{"formula": "indium zinc oxide (amorphous, 1 In per 2 Zn)", "case": "O atom (bonded to 2 In and 2 Zn; 2.85 Å from the defect) (the lower in shift of 2 such) at an O vacancy with two H 4.1 and 4.2 Å away (charge 0; as two H on metals; the missing O was bonded to 4 In; the metals nearest to the vacant site are In at 2.3 Å, In at 2.6 Å, In at 2.6 Å, In at 2.8 Å and Zn at 3.0 Å)", "xc": "r²SCAN", "remark": "not checked against measurements; a learned potential made the glass; with the core hole its sign may differ", "O 1s binding energy shift in the initial-state approximation, relative to the O mean in the pristine film [eV]": 0.21, "initial-state O 1s core-level shift (CLS) from the same atom's binding energy in the pristine structure [eV]": 0.09}
{"formula": "a-In–Ga–Zn–O with cation ratio In:Ga:Zn = 3:2:1", "case": "O atom (bonded to 2 In and 2 Ga; to 2 In and 1 Ga without the defect; 3.28 Å from the defect) at an O vacancy holding two H (charge 0; as two H on metals; the missing O was bonded to 2 In, 1 Ga and 1 Zn; nearest metals Zn at 1.7 Å, Ga at 2.0 Å, In at 2.8 Å, In at 2.8 Å and In at 3.2 Å)", "xc": "r²SCAN", "remark": "not checked against measurements; a learned potential made the glass; includes a lasting rearrangement of the glass; with the core hole its sign may differ", "O 1s binding energy shift in the initial-state approximation, relative to the O mean in the pristine film [eV]": 0.32, "initial-state O 1s core-level shift (CLS) from the same atom's binding energy in the pristine structure [eV]": 0.40}
{"formula": "indium gallium oxide (amorphous, 1 In per 2 Ga)", "case": "O atom (bonded to 2 In and 1 Ga; 3.05 Å from the defect) at interstitial H (charge -1; as a hydroxyl; nearest metals Ga at 2.5 Å, Ga at 2.6 Å, In at 2.9 Å, In at 3.1 Å and Ga at 3.3 Å)", "xc": "r²SCAN", "remark": "not checked against measurements; a learned potential made the glass; it may ionize in a larger cell; metals trap two of the electrons, and in HSE06 such forms are almost never as stable as charge +1; without the cell's charged background, about 0.2 eV higher per unit of positive charge; with the core hole its sign may differ", "O 1s binding energy shift in the initial-state approximation, relative to the O mean in the pristine film [eV]": -0.34, "initial-state O 1s core-level shift (CLS) from the same atom's binding energy in the pristine structure [eV]": 0.13}
{"formula": "amorphous In-Zn oxide (In:Zn = 1:5)", "case": "O atom (bonded to 2 In and 2 Zn; 2.63 Å from the defect) at an O vacancy (charge +2; the missing O was bonded to 2 In and 2 Zn; nearest metals In at 2.2 Å, Zn at 2.2 Å, In at 2.4 Å, Zn at 2.5 Å and Zn at 3.2 Å)", "xc": "r²SCAN", "remark": "not checked against measurements; a learned potential made the glass; the structure isn't a minimum in HSE06; without the cell's charged background, about 0.2 eV higher per unit of positive charge; with the core hole its sign may differ", "O 1s binding energy shift in the initial-state approximation, relative to the O mean in the pristine film [eV]": 0.35, "initial-state O 1s core-level shift (CLS) from the same atom's binding energy in the pristine structure [eV]": 0.61}
{"formula": "a-In–Ga–Zn–O with cation ratio In:Ga:Zn = 3:1:1", "case": "O atom (bonded to 4 In; 3.14 Å from the defect) at an O vacancy (charge 0; the missing O was bonded to 1 In and 2 Ga; nearest metals In at 1.5 Å, Ga at 1.6 Å, Ga at 2.4 Å, Zn at 2.7 Å and In at 3.4 Å)", "xc": "r²SCAN", "remark": "not checked against measurements; a learned potential made the glass; with the core hole its sign may differ", "O 1s binding energy shift in the initial-state approximation, relative to the O mean in the pristine film [eV]": 0.07, "initial-state O 1s core-level shift (CLS) from the same atom's binding energy in the pristine structure [eV]": 0.33}
{"formula": "a-Ga₂O₃", "case": "O atom (bonded to 3 Ga; 3.49 Å from the defect) at interstitial H (charge -1; as a hydroxyl; nearest metals Ga at 2.4 Å, Ga at 2.5 Å, Ga at 2.7 Å, Ga at 2.7 Å and Ga at 2.8 Å)", "xc": "r²SCAN", "remark": "not checked against measurements; a learned potential made the glass; metals trap two of the electrons; without the cell's charged background, about 0.2 eV higher per unit of positive charge; with the core hole its sign may differ", "O 1s binding energy shift in the initial-state approximation, relative to the O mean in the pristine film [eV]": -0.50, "initial-state O 1s core-level shift (CLS) from the same atom's binding energy in the pristine structure [eV]": -0.08}
{"formula": "indium gallium oxide (amorphous, 2 In per 1 Ga)", "case": "O atom (bonded to 3 In and 1 Ga; 2.75 Å from the defect) at an O vacancy holding one H (charge -1; as H on metal; the missing O was bonded to 1 In and 2 Ga; nearest metals In at 1.5 Å, Ga at 2.1 Å, Ga at 2.1 Å, In at 3.2 Å and Ga at 3.4 Å)", "xc": "r²SCAN", "remark": "not checked against measurements; a learned potential made the glass; the structure isn't a minimum in HSE06; it may ionize in a larger cell; metals trap two of the electrons, and in HSE06 such forms are almost never as stable as charge +1; without the cell's charged background, about 0.2 eV higher per unit of positive charge; with the core hole its sign may differ", "O 1s binding energy shift in the initial-state approximation, relative to the O mean in the pristine film [eV]": -0.01, "initial-state O 1s core-level shift (CLS) from the same atom's binding energy in the pristine structure [eV]": 0.09}
{"formula": "amorphous Ga-Zn oxide (Ga:Zn = 5:1)", "case": "O atom (bonded to 3 Ga; 2.75 Å from the defect) at an O vacancy holding two H (charge +2; as one H on metal and a hydroxyl; the missing O was bonded to 3 Ga; nearest metals Ga at 1.8 Å, Ga at 2.0 Å, Ga at 2.2 Å, Ga at 3.1 Å and Zn at 3.6 Å)", "xc": "r²SCAN", "remark": "not checked against measurements; a learned potential made the glass; without the cell's charged background, about 0.2 eV higher per unit of positive charge; with the core hole its sign may differ", "O 1s binding energy shift in the initial-state approximation, relative to the O mean in the pristine film [eV]": 0.10, "initial-state O 1s core-level shift (CLS) from the same atom's binding energy in the pristine structure [eV]": 0.27}
{"formula": "a-In–Ga–Zn–O with cation ratio In:Ga:Zn = 3:1:2", "case": "O atom (bonded to 1 In, 1 Ga and 2 Zn; 3.97 Å from the defect) at an O vacancy with one H 3.6 Å away (charge -1; as H on metal; the missing O was bonded to 3 In and 1 Ga; the metals nearest to the vacant site are Zn at 1.5 Å, Ga at 1.6 Å, In at 2.5 Å, Zn at 2.8 Å and Zn at 3.5 Å)", "xc": "r²SCAN", "remark": "not checked against measurements; a learned potential made the glass; it may ionize in a larger cell; metals trap two of the electrons, and in HSE06 such forms are almost never as stable as charge +1; without the cell's charged background, about 0.2 eV higher per unit of positive charge; with the core hole its sign may differ", "O 1s binding energy shift in the initial-state approximation, relative to the O mean in the pristine film [eV]": -0.30, "initial-state O 1s core-level shift (CLS) from the same atom's binding energy in the pristine structure [eV]": -0.10}
{"formula": "indium zinc oxide (amorphous, 2 In per 1 Zn)", "case": "O vacancy (charge +2)", "xc": "r²SCAN", "remark": "not checked against measurements; a learned potential made the glass; without the cell's charged background, about 0.2 eV higher per unit of positive charge; with the core hole its sign may differ; some sites aren't minima in HSE06; some sites include a lasting rearrangement of the glass", "average over 35 defect sites of the mean initial-state O 1s core-level binding-energy shift of O atoms within 4 Å of the defect, relative to the same atoms without the defect [eV]": 0.16, "initial-state ΔEB(O 1s) (mean for the defect's O neighbors within 4 Å, referenced to the same atoms in the defect-free cell, lowest of 35 sites) [eV]": -0.16, "initial-state O 1s core-electron binding energy shift (ΔCEBE) from the same atoms in the defect-free host, averaged over O within 4 Å of the defect, maximum of 35 sites sampled [eV]": 0.41}
{"formula": "indium zinc oxide (amorphous, 1 In per 3 Zn)", "case": "O atom (bonded to 4 Zn; 3.59 Å from the defect) at an O vacancy (charge +2; the missing O was bonded to 2 In and 2 Zn; nearest metals In at 2.4 Å, In at 2.5 Å, Zn at 2.5 Å, Zn at 2.9 Å and Zn at 2.9 Å)", "xc": "r²SCAN", "remark": "not checked against measurements; a learned potential made the glass; without the cell's charged background, about 0.2 eV higher per unit of positive charge; with the core hole its sign may differ", "O 1s binding energy shift in the initial-state approximation, relative to the O mean in the pristine film [eV]": -0.03, "initial-state O 1s core-level shift (CLS) from the same atom's binding energy in the pristine structure [eV]": -0.02}
{"formula": "a-In–Ga–Zn–O with cation ratio In:Ga:Zn = 1:4:1", "case": "O atom (bonded to 3 Ga; 3.27 Å from the defect) at an O vacancy holding one H (charge +1; as H on metal; the missing O was bonded to 1 In, 1 Ga and 1 Zn; nearest metals Ga at 2.1 Å, Zn at 2.1 Å, In at 2.7 Å, Ga at 2.7 Å and Zn at 3.1 Å)", "xc": "r²SCAN", "remark": "not checked against measurements; a learned potential made the glass; without the cell's charged background, about 0.2 eV higher per unit of positive charge; with the core hole its sign may differ", "O 1s binding energy shift in the initial-state approximation, relative to the O mean in the pristine film [eV]": 0.31, "initial-state O 1s core-level shift (CLS) from the same atom's binding energy in the pristine structure [eV]": 0.24}
{"formula": "indium gallium oxide (amorphous, 1 In per 1 Ga)", "case": "O atom (bonded to 1 In and 2 Ga; 2.04 Å from the defect) at an O vacancy (charge +2; the missing O was bonded to 2 In and 1 Ga; nearest metals In at 2.1 Å, In at 2.7 Å, Ga at 3.0 Å, Ga at 3.0 Å and Ga at 3.2 Å)", "xc": "r²SCAN", "remark": "not checked against measurements; a learned potential made the glass; includes a lasting rearrangement of the glass; without the cell's charged background, about 0.2 eV higher per unit of positive charge; with the core hole its sign may differ", "O 1s binding energy shift in the initial-state approximation, relative to the O mean in the pristine film [eV]": -0.28, "initial-state O 1s core-level shift (CLS) from the same atom's binding energy in the pristine structure [eV]": -0.08}
{"formula": "indium gallium oxide (amorphous, 1 In per 5 Ga)", "case": "O atom (bonded to 3 Ga; 2.45 Å from the defect) at interstitial H (charge -1; as a hydroxyl; nearest metals Ga at 2.4 Å, Ga at 2.5 Å, Ga at 2.5 Å, Ga at 2.7 Å and Ga at 2.8 Å)", "xc": "r²SCAN", "remark": "not checked against measurements; a learned potential made the glass; metals trap two of the electrons, and in HSE06 such forms are almost never as stable as charge +1; without the cell's charged background, about 0.2 eV higher per unit of positive charge; with the core hole its sign may differ", "O 1s binding energy shift in the initial-state approximation, relative to the O mean in the pristine film [eV]": 0.18, "initial-state O 1s core-level shift (CLS) from the same atom's binding energy in the pristine structure [eV]": 0.07}
{"formula": "amorphous Ga-Zn oxide (Ga:Zn = 1:5)", "case": "O atom (bonded to 1 Ga and 3 Zn; 3.53 Å from the defect) at interstitial H (charge -1; as a hydroxyl; nearest metals Zn at 2.3 Å, Zn at 2.3 Å, Zn at 2.4 Å, Zn at 2.6 Å and Zn at 2.9 Å)", "xc": "r²SCAN", "remark": "not checked against measurements; a learned potential made the glass; it may ionize in a larger cell; metals trap two of the electrons, and in HSE06 such forms are almost never as stable as charge +1; includes a lasting rearrangement of the glass; without the cell's charged background, about 0.2 eV higher per unit of positive charge; with the core hole its sign may differ", "O 1s binding energy shift in the initial-state approximation, relative to the O mean in the pristine film [eV]": 0.30, "initial-state O 1s core-level shift (CLS) from the same atom's binding energy in the pristine structure [eV]": 0.00}
{"formula": "amorphous In-Ga-Zn oxide (In:Ga:Zn = 2:1:2)", "case": "O atom (bonded to 2 In and 2 Zn; 3.37 Å from the defect) at an O vacancy holding one H (charge +1; as H on metal; the missing O was bonded to 1 Ga and 3 Zn; nearest metals Zn at 2.0 Å, Zn at 2.2 Å, Ga at 2.3 Å, Zn at 2.7 Å and Zn at 3.3 Å)", "xc": "r²SCAN", "remark": "not checked against measurements; a learned potential made the glass; without the cell's charged background, about 0.2 eV higher per unit of positive charge; with the core hole its sign may differ", "O 1s binding energy shift in the initial-state approximation, relative to the O mean in the pristine film [eV]": -0.38, "initial-state O 1s core-level shift (CLS) from the same atom's binding energy in the pristine structure [eV]": 0.00}
{"formula": "a-In–Ga–Zn–O with cation ratio In:Ga:Zn = 5:1:3", "case": "O atom (bonded to 3 In and 1 Zn; 3.24 Å from the defect) at an O vacancy (charge +2; the missing O was bonded to 2 In and 2 Zn; nearest metals Zn at 2.4 Å, In at 2.6 Å, Zn at 2.6 Å, In at 2.7 Å and In at 3.3 Å)", "xc": "r²SCAN", "remark": "not checked against measurements; a learned potential made the glass; includes a lasting rearrangement of the glass; without the cell's charged background, about 0.2 eV higher per unit of positive charge; with the core hole its sign may differ", "O 1s binding energy shift in the initial-state approximation, relative to the O mean in the pristine film [eV]": 0.06, "initial-state O 1s core-level shift (CLS) from the same atom's binding energy in the pristine structure [eV]": 0.05}
{"formula": "amorphous Ga-Zn oxide (Ga:Zn = 2:1)", "case": "O atom (of a hydroxyl; neighbours Ga at 1.91 Å (which has 5 O), Zn at 1.94 Å (4 O); H at 0.975 Å; 0.97 Å from the defect) at interstitial H (charge +1; as a hydroxyl; nearest metals Zn at 2.3 Å, Ga at 2.4 Å, Ga at 2.9 Å, Zn at 3.0 Å and Ga at 3.1 Å)", "xc": "r²SCAN", "remark": "not checked against measurements; a learned potential made the glass; includes a lasting rearrangement of the glass; without the cell's charged background, about 0.2 eV higher per unit of positive charge; with the core hole its sign may differ", "O 1s binding energy shift in the initial-state approximation, relative to the O mean in the pristine film [eV]": 0.54, "initial-state O 1s core-level shift (CLS) from the same atom's binding energy in the pristine structure [eV]": 1.24}
{"formula": "amorphous Ga-Zn oxide (Ga:Zn = 1:2)", "case": "O atom (bonded to 1 Ga and 2 Zn; 3.73 Å from the defect) at an O vacancy (charge +2; the missing O was bonded to 1 Ga and 2 Zn; nearest metals Ga at 1.9 Å, Zn at 2.6 Å, Zn at 3.0 Å, Ga at 3.0 Å and Zn at 3.6 Å)", "xc": "r²SCAN", "remark": "not checked against measurements; a learned potential made the glass; without the cell's charged background, about 0.2 eV higher per unit of positive charge; with the core hole its sign may differ", "O 1s binding energy shift in the initial-state approximation, relative to the O mean in the pristine film [eV]": -0.27, "initial-state O 1s core-level shift (CLS) from the same atom's binding energy in the pristine structure [eV]": -0.23}
{"formula": "a-In–Ga–Zn–O with cation ratio In:Ga:Zn = 1:1:4", "case": "O atom (bonded to 1 In and 3 Zn; 3.90 Å from the defect) at an O vacancy with one H 3.6 Å away (charge -1; as H on metal; the missing O was bonded to 2 In and 2 Zn; the metals nearest to the vacant site are In at 1.8 Å, In at 2.1 Å, Zn at 2.3 Å, Zn at 2.4 Å and In at 3.5 Å)", "xc": "r²SCAN", "remark": "not checked against measurements; a learned potential made the glass; it may ionize in a larger cell; metals trap two of the electrons, and in HSE06 such forms are almost never as stable as charge +1; without the cell's charged background, about 0.2 eV higher per unit of positive charge; with the core hole its sign may differ", "O 1s binding energy shift in the initial-state approximation, relative to the O mean in the pristine film [eV]": 0.34, "initial-state O 1s core-level shift (CLS) from the same atom's binding energy in the pristine structure [eV]": 0.10}
{"formula": "a-InGaZnO₄", "case": "O atom (bonded to 1 In, 2 Ga and 1 Zn; 2.65 Å from the defect) at an O vacancy holding one H (charge -1; as H on metal; the missing O was bonded to 2 In and 1 Zn; nearest metals In at 1.8 Å, In at 1.9 Å, Zn at 2.2 Å, Ga at 2.8 Å and Ga at 3.0 Å)", "xc": "r²SCAN", "remark": "not checked against measurements; a learned potential made the glass; the structure isn't a minimum in HSE06; it may ionize in a larger cell; metals trap two of the electrons, and in HSE06 such forms are almost never as stable as charge +1; without the cell's charged background, about 0.2 eV higher per unit of positive charge; with the core hole its sign may differ", "O 1s binding energy shift in the initial-state approximation, relative to the O mean in the pristine film [eV]": 0.04, "initial-state O 1s core-level shift (CLS) from the same atom's binding energy in the pristine structure [eV]": -0.23}
{"formula": "amorphous Ga-Zn oxide (Ga:Zn = 1:1)", "case": "O atom (bonded to 2 Ga and 1 Zn; 3.20 Å from the defect) at an O vacancy (charge 0; the missing O was bonded to 1 Ga and 2 Zn; nearest metals Ga at 1.5 Å, Zn at 1.6 Å, Zn at 1.8 Å, Zn at 2.9 Å and Zn at 3.8 Å)", "xc": "r²SCAN", "remark": "not checked against measurements; a learned potential made the glass; with the core hole its sign may differ", "O 1s binding energy shift in the initial-state approximation, relative to the O mean in the pristine film [eV]": -0.50, "initial-state O 1s core-level shift (CLS) from the same atom's binding energy in the pristine structure [eV]": 0.07}
{"formula": "a-In–Ga–Zn–O with cation ratio In:Ga:Zn = 1:3:6", "case": "O atom (bonded to 1 In, 2 Ga and 1 Zn; 2.85 Å from the defect) at an O vacancy holding two H (charge +2; as one H on metal and a hydroxyl; the missing O was bonded to 2 Ga and 1 Zn; nearest metals Ga at 1.8 Å, Ga at 1.9 Å, Zn at 2.6 Å, Zn at 3.2 Å and Ga at 3.4 Å)", "xc": "r²SCAN", "remark": "not checked against measurements; a learned potential made the glass; without the cell's charged background, about 0.2 eV higher per unit of positive charge; with the core hole its sign may differ", "O 1s binding energy shift in the initial-state approximation, relative to the O mean in the pristine film [eV]": -0.11, "initial-state O 1s core-level shift (CLS) from the same atom's binding energy in the pristine structure [eV]": 0.08}
{"formula": "a-In₂O₃", "case": "O atom (bonded to 4 In; 3.45 Å from the defect) at an O vacancy with one H 3.3 Å away (charge -1; as H on metal; the missing O was bonded to 3 In; the metals nearest to the vacant site are In at 1.4 Å, In at 1.9 Å, In at 2.3 Å, In at 3.1 Å and In at 3.8 Å)", "xc": "r²SCAN", "remark": "not checked against measurements; a learned potential made the glass; metals trap two of the electrons, and in HSE06 such forms are almost never as stable as charge +1; without the cell's charged background, about 0.2 eV higher per unit of positive charge; with the core hole its sign may differ", "O 1s binding energy shift in the initial-state approximation, relative to the O mean in the pristine film [eV]": 0.11, "initial-state O 1s core-level shift (CLS) from the same atom's binding energy in the pristine structure [eV]": 0.07}